r²SCAN with semicore states run on amorphous mixed oxide of indium, gallium and zinc in the atomic proportions 2:1:3, O atom (bonded to 2 In and 1 Ga at 1.82 to 2.15 Å), sample 1, generated by quenching, no defect introduced (remark: such values missed their lab check; a learned potential made the glass) finished: nuclear quadrupole coupling constant C_Q of ¹⁷O = 5.56 MHz
DD-r²SCAN run on beta-Si3N4, H_i-O_i associate, total magnetization (μB): 0 for q = +1, 1 for q = 0 (remark: one charge is never the lowest (negative U); from an extrapolated curve; such barriers missed their lab check, and real ones can be far lower) finished: classical electron capture barrier at charge +1 from the configuration coordinate diagram = 0.17 eV, E_b (Marcus), electron capture, q = +1 = 0.21 eV, hole capture barrier from Marcus theory (initial charge state 0) = 0.28 eV
r²SCAN+rVV10//rev-vdW-DF2 run on reaction Ir(acac)3* → Ir(acac)2* + acac* on Ir(111) precovered with 1.2 acac per nm², 1.61 nm² cell, acac: acetylacetonate (remark: the same calculation in rev-vdW-DF2 missed its lab check on clean surfaces' barriers; the barrier may be far too high, as the path may not begin at the reactant's lowest pose; the clean surface was searched harder than the layer; DFT didn't follow the whole path; the clean surface's value is doubtful) finished: coverage-induced shift of the transition-state energy from its clean-surface value, both relative to the gas phase = 0.36 eV
optB88-vdW//rev-vdW-DF2 run on dissociation of adsorbed Si2H6 into 2 adsorbed SiH3 on Mo(110) at a Cl precoverage of 5.3 nm⁻², 1.12 nm² surface supercell (remark: not checked against measurements; an adsorbate has partly split; it may split as it lands; the layer rearranges into a higher form than its reference, and a lower one may exist) finished: energy of reaction with all species adsorbed separately = -0.51 eV
HSE06 on r²SCAN geometries run on amorphous In-Ga-Zn oxide (In:Ga:Zn = 2:1:1), O atom (bonded to 2 In and 2 Zn; to 2 In and 1 Zn without the defect; 2.93 Å from the defect) at interstitial H (charge -1; as H on metal; nearest metals Ga at 1.6 Å, Zn at 2.4 Å, In at 2.7 Å, In at 3.3 Å and In at 3.3 Å) (remark: such values missed their lab check; a learned potential made the glass; usually not the lowest form at this charge) finished: nuclear quadrupole coupling constant C_Q of ¹⁷O = 3.79 MHz
r²SCAN+rVV10 run on amorphous TiO2 with 4.1×10¹⁴ OH/cm², inhibitor layer of acetic acid (bound by AcOH + OH* → C2H3O2* + H2O), inhibitor coverage 0.7 nm⁻² (molecules), 1.46 nm² cell (remark: one patch of a glass that a learned potential made) finished: average length of the O–Ti bonds anchoring the molecules to the surface = 2.02 Å, mean Bader charge of the largest adsorbed fragment of a molecule = -0.62 e, change in the cell's dipole moment from the uninhibited surface (positive if its positive end points outward) = 0.30 e Å
PBE0-D3(BJ)//ωB97X-D3(BJ) run on gas-phase dissociative attachment (e + Ru(CO)4(PF3) → PF3 + Ru(CO)4⁻) (remark: not checked against measurements) finished: minimum energy thermochemically required for the reaction at 0 K = -0.42 eV
transition-state theory on optB88-vdW//r²SCAN+rVV10 run on clean (110) surface of tungsten, Hf(NO3)4 adsorbed on a full inhibitor layer of (dimethylamino)trimethylsilane (bound by SiMe3(NMe2) → SiC5H14N* + ½ H2; 2.0 per nm²), 1.48 nm² surface unit cell (remark: not checked against measurements; the adsorbed precursor is ionized, so this holds only at about one per cell; with estimated vibrations) finished: activation energy for molecular desorption from the Arrhenius equation at 250 °C = 1.27 eV, log10(k_des/s⁻¹) for molecular desorption at 150 °C = 2.5, log10(k_des/s⁻¹) for molecular desorption at 250 °C = 5.4, log10(k_des/s⁻¹) for molecular desorption at 350 °C = 7.4
r²SCAN-D4//ωB97X-D3(BJ) run on gas-phase ion-pair formation e⁻ + GaMe(OAc) → GaMe⁺ + OAc⁻ + e⁻ (remark: not checked against measurements) finished: minimum energy thermochemically required for the reaction at 0 K = 7.88 eV
r²SCAN+rVV10 run on bare InP(110) surface, reaction MoO2Cl2 → MoO2Cl* + Cl* (dissociative adsorption), surface cell area 1.47 nm² finished: zero-point vibrational energy (ZPVE) correction to the barrier height, measured from the adsorbed state = 0.00 eV, ZPE contribution to the saddle-point energy relative to the separated reactants = 0.01 eV, ΔZPE_ads before reaction = 0.02 eV, ΔZPE of reaction (separated reactants → product) = 0.01 eV
DD-PBE0 + transition-state theory with r²SCAN prefactors run on interstitial H in amorphous Ga-Zn oxide (Ga:Zn = 5:1), 174-atom sample no. 1 (remark: a learned potential made the glass; the activation energy is too high, to judge by measurements) finished: log10 D (cm²/s) at 100 °C, E_F at the CBM, with trapping in charge state -1 = -26.0, log10 D (cm²/s) at 200 °C, E_F at the CBM, with trapping in charge state -1 = -20.7, log10 D (cm²/s) at 300 °C, E_F at the CBM, with trapping in charge state -1 = -17.2, log10 D (cm²/s) at 400 °C, E_F at the CBM, with trapping in charge state -1 = -14.8
r²SCAN+rVV10//rev-vdW-DF2 run on the reaction PF3* → PF2* + F* on Al-terminated RuAl(100) (remark: the same calculation in rev-vdW-DF2 missed its lab check; an adsorbate has partly split; the saddle has no imaginary mode on a rigid slab) finished: activation barrier relative to the adsorbed reactant = 0.02 eV